Within PBEsol on HSE06 geometries, a vacancy of B in BN [F-43m] (charge -1, spin 1, about Cs symmetry, nucleus: B with 4 N at 1.49 to 1.58 Å, 3.06 Å from the atom with the most spin) (remark: not a gapped ground state in this method) is found to have an isotropic ¹¹B hyperfine coupling constant of -4.37 MHz, a dipolar hyperfine coupling T of ¹¹B (A∥ = a_iso + 2T) of 0.82 MHz, a ¹¹B quadrupolar coupling constant CQ of -0.83 MHz and a Voronoi spin population of the atom of -0.001 electrons.